DFT results

crystal, case, functional, remark, ΔE‡ from the separately adsorbed reactants [eV]
reaction Mo((CH3)3CN)2(N(CH3)2)2* + O* → Mo(CH3C(CH2)(CH3)N)((CH3)3CN)(N(CH3)2)2* + OH* on Mo(110) precovered with 4.6 O per nm², simulation cell of 1.75 nm² in the surface plane, rev-vdW-DF2, this method missed its lab check on clean surfaces' barriers, 1.91
the reaction Al(CH3)3Cl* + RuCl3* → Al(CH3)2Cl* + Ru(CH3)Cl3* on Ru(0001), -, RPBE//rev-vdW-DF2, "a bond is so stretched that an adsorbate may be little more than its pieces; the barrier may be far too high, as the path may not begin at the reactant's lowest pose; the path may not begin at the reactant's pose; only an estimate, as no saddle converged", 1.34